First-principles data

Cd2I3Br [Pmm2]; r²SCAN+rVV10; average electron effective mass: 0.28 m_e